Computed values

r2SCAN-D4//ωB97X-D3(BJ) predicts that the gas-phase dissociative ionization e⁻ + Rh(PMe3) → Rh + PMe3⁺ + 2 e⁻ (remark: not checked against measurements; a ground state's spin is unsure; an atom's spin-orbit lowering may be too small) has an E_th (thermochemical, 0 K) of 9.79 eV.
r2SCAN on HSE06 geometries predicts that the Si(Hf)–O(i) complex in m-HfO2 (charge -1, spin 1/2, about C1 symmetry, nucleus: O with 3 Hf at 2.09 to 2.15 Å, 4.45 Å from the atom with the most spin) (remark: this charge is never the stable one; in a test radical the isotropic part was over 25% off the all-electron value) has an isotropic ¹⁷O HFCC of -8.41 MHz and a uniaxial hyperfine constant b of the oxygen-17 nucleus (A∥ = a + 2b) of -3.08 MHz.
scalar-relativistic r2SCAN predicts that a pair of neutral B and Cu atoms in vacuum (lowest electronic state found) has an E(HOMO) at a distance of 0.8 Å of -4.61 eV, an E(HOMO) at a distance of 0.9 Å of -4.60 eV, an E(HOMO) at a distance of 1 Å of -4.58 eV, an E(HOMO) at a distance of 1.1 Å of -4.53 eV, an E(HOMO) at a distance of 1.2 Å of -4.46 eV and an E(HOMO) at a distance of 1.3 Å of -4.38 eV.
transition-state theory on rev-vdW-DF2//r2SCAN+rVV10 predicts that the reaction C4H9S* + H* → BuSH at a full inhibitor layer of butanethiol (bound by BuSH + OH* → C4H9S* + H2O; 3.0 per nm²) on hydroxylated monoclinic ZrO2(-111), with 4.5 bridging OH per nm² (1.33 nm² cell) (remark: r2SCAN+rVV10 missed its lab check on layers' densities and losses) has a k_B T² d ln k_fwd/dT at 250 °C of 0.74 eV, a log10 of the forward rate constant in s⁻¹ at 250 °C of 6.0, a log k_b (base 10, backward reaction, s⁻¹) at 250 °C of 12.6, a k_B T² d ln k_des/dT for the gaseous product at 250 °C of 0.84 eV and a base-10 logarithm of the product desorption rate constant in s⁻¹ at 250 °C of 9.7.
r2SCAN+rVV10 predicts that Cd-doped wurtzite ZnS with Cd on 25% of cation sites (stress-free, one quasi-random Zn36Cd12S48 cell) (remark: not checked against measurements) has a longitudinal wave velocity along the c axis at constant electric displacement of 5.57 km/s.
optB88-vdW//rev-vdW-DF2 gives SiHCH3* → CH3* + SiH* on Ni(111) (remark: not checked against measurements) a reaction energy E_rxn, non-interacting separate adsorbates of 0.47 eV.
PBE0-D3(BJ)//ωB97X-D3(BJ) gives the gas-phase dissociative electron attachment e⁻ + InMeF2 → InMeF⁻ + F (remark: not checked against measurements) an E_th (thermochemical, 0 K) of 2.80 eV.
r2SCAN predicts that an O atom (neighbours Ga at 1.86 Å (which has 4 O), Zn at 1.91 Å (4 O), Ga at 1.93 Å (5 O); 2.43 Å from the defect) at interstitial H (charge 0; as H on metal; nearest metals Zn at 1.8 Å, Zn at 2.4 Å, Ga at 2.4 Å, In at 2.5 Å and In at 2.9 Å) in amorphous InGaZnO4 (remark: a learned potential made the glass; this form is never the stable one in HSE06) has a s-channel spin population in the atom's projector augmented-wave sphere of 0.003 electrons and a l = 1 projected spin population in the atom's PAW augmentation sphere of 0.080 electrons.
rev-vdW-DF2//r2SCAN+rVV10 predicts that H2S/hexagonal La2O3(0001) (clean) (coverage 0.83 per nm², intact) (remark: not checked against measurements; at best metastable, as a reacted form is lower in r2SCAN+rVV10) has a binding energy to the surface (negative if bound) of -0.37 eV.
HISS predicts that H interstitial in amorphous In-Zn-O (In:Zn = 1:1) (mean over sites) (remark: a learned potential made the glass; not checked against measurements; some of its traps are shallow in r2SCAN, and may ionise in a larger cell) has a transition level (−/+) below E_c of -0.66 eV, a (+1/-1) charge transition level below the conduction band minimum, after any downhill hop in each charge state of -0.65 eV and a (+1/-1) transition level below the conduction band minimum (only hydride configurations counted for charge -1) of -0.87 eV.
ωB97X-D3(BJ) gives gaseous CrOCl3⁺ (singlet, cation of: trichlorooxochromium) an E_ZPE of 0.249 eV, a lowest vibrational frequency in the harmonic approximation of 159 cm⁻¹ and a harmonic wavenumber of the highest-frequency mode of 1236 cm⁻¹.
HSE06 predicts that a vacancy of B next to a vacancy of N in BN (F-43m) (charge +2, spin 1, about C3v symmetry, nucleus: B with 4 N at 1.56 to 1.57 Å, 2.9 Å from the atom with the most spin, mean of 3 alike) (remark: in a test radical the isotropic part was over 25% off the all-electron value) has an isotropic ¹¹B hyperfine coupling constant of -1.01 MHz and a ¹¹B anisotropic hyperfine constant b (A∥ = a + 2b) of 0.38 MHz.
ωB97M-V without VV10//ωB97X-D3(BJ) gives gaseous Ti(SiH3)4 (name: tetrakis(silyl)titanium) (remark: not checked against measurements) an isotropic static electronic polarizability of 28.0 Å^3.
r2SCAN+rVV10 predicts that the reaction C5H7O2* + NH3 → Hacac + NH2* at a full inhibitor layer of acetylacetone (enol) (bound by Hacac → C5H7O2* + ½ H2; 2.5 per nm²) on clean Ru(0001) (1.57 nm² cell) has a TS imaginary frequency (lower bound) of 880 cm⁻¹ and a zero-point energy correction to the transition-state energy relative to the separated reactants of -0.03 eV.
ωB97M-V//r2SCAN+rVV10 gives the reaction O-H* + Mo(NtBu)2(NMe2)2 → O-Mo(NtBu)2(NMe2)* + HNMe2 (first ligand exchange) on OH-terminated α-Al2O3(0001) with a bridging-OH coverage of 15.3 per nm² (1.37 nm² cell) (remark: r2SCAN+rVV10 missed its lab check on barriers; other bonds change too) a backward barrier from the adsorbed products of 0.50 eV.
PBEsol + non-self-consistent spin-orbit coupling on rescaled r2SCAN geometries predicts that a free-standing (111) slab, 1.19 nm thick, of Au (No. 225) (5 atomic layers, 300 K, current along [10-1]) (remark: not checked against measurements) has a ballistic Landauer conductance per width of 14.3 G₀/nm, a ballistic conductance per unit cross-sectional area of 0.943 ×10¹⁵ S/m², a ballistic conductance per unit area relative to bulk of 1.03 and a conductivity ratio σ/σ_bulk assuming equal, constant relaxation times of 0.968.